| Formula | Space group | Case | measured | Method | Remark | Result |
|---|---|---|---|---|---|---|
| TiMoP | No. 31 | +2.4% biaxial strain in the (001) plane | - | PBEsol | - | density of states N(E) averaged over approximately E_F ± 0.4 eV 0.595 states/eV per atom; mean in-plane stress σ_∥ (positive = tensile) 8.681 GPa |
| Si8C7Ge | No. 6 | - | - | PBEsol | - | density of states N(E) averaged over approximately E_F ± 0.4 eV 0.091 states/eV per atom |
| Mn2IrPd | No. 123 | - | - | PBE | doubtful | density of states N(E) averaged over approximately E_F ± 0.4 eV 0.994 states/eV per atom |
| WMo2N3 | No. 187 | - | - | PBEsol | - | density of states N(E) averaged over approximately E_F ± 0.4 eV 0.451 states/eV per atom |
| Ti5Nb2N7 | No. 12 | +2.25% biaxial strain in the (010) plane | - | r2SCAN | - | density of states N(E) averaged over approximately E_F ± 0.4 eV 0.449 states/eV per atom |
| cubic Ti2C | - | +0.8% biaxial strain in the (110) plane | - | LDA | - | density of states N(E) averaged over approximately E_F ± 0.4 eV 0.532 states/eV per atom |
| PtCrO2 | C2/m | - | - | SCAN | - | density of states N(E) averaged over approximately E_F ± 0.4 eV 0.133 states/eV per atom; largest atomic spin magnetic moment 2.788 μ_B |
| SnTeO5 | Amm2 | - | - | SCAN | doubtful | density of states N(E) averaged over approximately E_F ± 0.4 eV 0.092 states/eV per atom |
| RuW2NbO8 | No. 65 | - | - | LAK | doubtful | density of states N(E) averaged over approximately E_F ± 0.4 eV 0.308 states/eV per atom |
| Pb5Ge11 | P3m1 | - | - | PBEsol | doubtful: the k-mesh, or the interpolation on it, may be too coarse | density of states N(E) averaged over approximately E_F ± 0.4 eV 0.231 states/eV per atom |
| In6GaTe6Se | No. 160 | +2% biaxial strain in the (0001) plane, other dimensions held | - | PBE | - | density of states N(E) averaged over approximately E_F ± 0.4 eV 0.416 states/eV per atom |
| ZrTi5N6 | No. 12 | +1% biaxial strain in the (001) plane | - | PBEsol | - | density of states N(E) averaged over approximately E_F ± 0.4 eV 0.429 states/eV per atom |
| ZrSn3S6Te2 | No. 8 | - | - | r2SCAN | - | density of states N(E) averaged over approximately E_F ± 0.4 eV 0.178 states/eV per atom |
| LiPtGaCl6 | No. 163 | - | - | LDA | doubtful: a missing or small moment may come from starting with too little spin, or none | density of states N(E) averaged over approximately E_F ± 0.4 eV 0.447 states/eV per atom |
| LiCuTi4S8 | No. 216 | +2% uniaxial strain along [111] | - | PBE | doubtful | density of states N(E) averaged over approximately E_F ± 0.4 eV 0.496 states/eV per atom |
| Ti3Nb3Al2C4 | No. 164 | - | - | PBEsol | - | density of states N(E) averaged over approximately E_F ± 0.4 eV 0.309 states/eV per atom |
| Nb2CN | No. 47 | +0.75% uniaxial strain along [010] | - | PBE | - | density of states N(E) averaged over approximately E_F ± 0.4 eV 0.427 states/eV per atom; E_strain 0.740 meV/atom; uniaxial stress σ (positive in tension) 3.044 GPa |
| Mo6NiS8 | No. 148 | at 12 GPa | - | PBEsol | - | density of states N(E) averaged over approximately E_F ± 0.4 eV 0.562 states/eV per atom; largest atomic spin magnetic moment 0.000 μ_B |
| inverse spinel Fe3O4 | - | - | ordered moment 3.82 μB (for Fe, A site, polarized neutron diffraction) | PBE | - | density of states N(E) averaged over approximately E_F ± 0.4 eV 0.475 states/eV per atom; spin polarisation near the Fermi level -72.59 %; largest atomic spin magnetic moment 3.392 μ_B |
| In6PAs3Sb2 | No. 8 | - | - | r²SCAN+D3(BJ)-ATM | - | density of states N(E) averaged over approximately E_F ± 0.4 eV 0.328 states/eV per atom |
| Ag2Ga2Se3Te | No. 156 | - | - | LDA | - | density of states N(E) averaged over approximately E_F ± 0.4 eV 0.553 states/eV per atom |
| Hf3WO8 | No. 65 | -1.5% biaxial strain in the (001) plane, other dimensions held | - | PBE | doubtful | density of states N(E) averaged over approximately E_F ± 0.4 eV 0.519 states/eV per atom; E_strain 9.048 meV/atom |
| TiVO4 | No. 7 | - | - | PBE | - | density of states N(E) averaged over approximately E_F ± 0.4 eV 0.358 states/eV per atom; spin polarisation near the Fermi level 91.95 %; largest atomic spin magnetic moment 0.910 μ_B |
| TaNbC2 | No. 174 | - | - | r²SCAN+SOC | - | density of states N(E) averaged over approximately E_F ± 0.4 eV 0.451 states/eV per atom |